At the DFT (PBEsol) level, ordered Rb₀.₅K₀.₅NbO₃ in I4mm, no. 107 (remark: doubtful) shows a CBM effective mass of 0.40 m_e.
At the r2SCAN+SOC level, InPS₂Se₂ in P1, no. 1 shows a CBM effective mass of 1.04 m_e.